DFT results

Formula  Case  Method  Remark  Result
Mg and Mo co-doped wurtzite AlN (25% and 8.33% of cation sites, respectively)  single-domain, fully relaxed Al<sub>32</sub>Mg<sub>12</sub>Mo<sub>4</sub>N<sub>48</sub> supercell, one special quasi-random structure  HSE06  not checked against measurements  stiffness coefficient C11 296 GPa; stiffness coefficient C12 118 GPa; stiffness coefficient C13 102 GPa; stiffness coefficient C33 248 GPa; stiffness coefficient C44 92 GPa
polar orthorhombic (Pca21) HfO2 with Al on 6.25% of the cation sites, Sc on 6.25% of the cation sites and compensating vacancies on 3.12% of the O sites  stress-free, one quasi-random Hf28Al2Sc2O62 cell, single domain, axis 1 the long one and 3 along the polarization as counted from fluorite  LDA  not checked against measurements; the polar phase is strongly distorted  stiffness coefficient C11 344 GPa; stiffness coefficient C22 407 GPa; stiffness coefficient C33 411 GPa; stiffness coefficient C23 142 GPa; stiffness coefficient C13 108 GPa; stiffness coefficient C12 138 GPa